First-principles data

Q: What does DFT-r2SCAN give for a Ga atom (bonded to 4 O; 3.06 Å from the defect) at interstitial H (charge +1; as a hydroxyl; nearest metals Ga at 2.2 Å, Ga at 2.4 Å, Ga at 2.6 Å, Ga at 3.1 Å and Zn at 3.3 Å) in amorphous Ga-Zn-O with Ga:Zn = 2:1 (remark: such values missed their lab check; a learned potential made the glass)?
A: The ⁷¹Ga quadrupolar coupling constant C_Q is -15.5 MHz and the EFG asymmetry parameter η is 0.78.

Q: What does LAK on r²SCAN geometries give for a Ga atom (bonded to 4 O; 3.68 Å from the defect) at interstitial H (charge +1; as a hydroxyl; nearest metals Zn at 2.4 Å, Zn at 2.6 Å, Zn at 3.1 Å, Ga at 3.1 Å and Zn at 3.1 Å) in amorphous Ga-Zn-O with Ga:Zn = 1:5 (remark: such values missed their lab check; a learned potential made the glass)?
A: The ⁷¹Ga quadrupolar coupling constant C_Q is -12.7 MHz.

Task: estimate the LAK on r²SCAN geometries result for a Ga atom (bonded to 5 O at 1.86 to 2.34 Å) in amorphous In-Ga oxide (In:Ga = 1:2) (defect-free, quenched sample 6) (remark: such values missed their lab check; a learned potential made the glass).
Answer: ⁷¹Ga quadrupolar coupling constant C_Q -11.7 MHz

Q: What does HSE06 on r²SCAN geometries give for a Ga atom (bonded to 5 O; 3.45 Å from the defect) at interstitial H (charge +1; as a hydroxyl; nearest metals Zn at 2.5 Å, Ga at 2.7 Å, In at 2.8 Å, Zn at 3.0 Å and Zn at 3.1 Å) in a-In–Ga–Zn–O with cation ratio In:Ga:Zn = 1:3:6 (remark: such values missed their lab check; a learned potential made the glass)?
A: The ⁷¹Ga quadrupolar coupling constant C_Q is -8.0 MHz.

Q: What does DFT-r2SCAN give for a Ga atom (bonded to 5 O; 3.78 Å from the defect) at an O vacancy holding one H (charge -1; as H on metal; the missing O was bonded to 1 In and 2 Ga; nearest metals Ga at 1.3 Å, Ga at 1.8 Å, In at 2.4 Å, Ga at 3.1 Å and Ga at 3.6 Å) in amorphous In-Ga-O with In:Ga = 1:5 (remark: such values missed their lab check; a learned potential made the glass; the structure isn't a minimum in HSE06; it may ionize in a larger cell; metals trap two of the electrons, and in HSE06 such forms are almost never as stable as charge +1)?
A: The ⁷¹Ga quadrupolar coupling constant C_Q is 9.5 MHz and the EFG asymmetry parameter η is 0.71.

Q: What does LAK on r²SCAN geometries give for a Ga atom (bonded to 4 O; 3.80 Å from the defect) at an O vacancy (charge +2; the missing O was bonded to 2 Ga and 1 Zn; nearest metals Ga at 1.6 Å, Ga at 2.4 Å, Zn at 2.7 Å, Ga at 3.0 Å and Ga at 3.5 Å) in a-In–Ga–Zn–O with cation ratio In:Ga:Zn = 1:4:1 (remark: such values missed their lab check; a learned potential made the glass; includes a lasting rearrangement of the glass; the sign means little, as η is near 1)?
A: The ⁷¹Ga quadrupolar coupling constant C_Q is -17.3 MHz.

Q: What does LAK on r²SCAN geometries give for a Ga atom (bonded to 4 O; 3.03 Å from the defect) at an O vacancy holding two H (charge 0; as two H on metals; the missing O was bonded to 2 In, 1 Ga and 1 Zn; nearest metals In at 2.0 Å, Ga at 2.3 Å, Zn at 2.6 Å, In at 2.6 Å and Zn at 3.5 Å) in low-density amorphous InGaZnO4 (4.75 g/cm³) (remark: such values missed their lab check; a learned potential made the glass; includes a lasting rearrangement of the glass)?
A: The ⁷¹Ga quadrupolar coupling constant C_Q is -19.4 MHz.

Task: estimate the LAK on r²SCAN geometries result for a Ga atom (bonded to 4 O; to 5 O without the defect; 3.01 Å from the defect) at an O vacancy (charge +2; the missing O was bonded to 1 In and 2 Ga; nearest metals Ga at 2.0 Å, In at 2.0 Å, Ga at 3.0 Å, Ga at 3.1 Å and Ga at 3.5 Å) in amorphous In-Ga-Zn oxide (In:Ga:Zn = 2:3:1) (remark: such values missed their lab check; a learned potential made the glass).
Answer: ⁷¹Ga quadrupolar coupling constant C_Q -25.7 MHz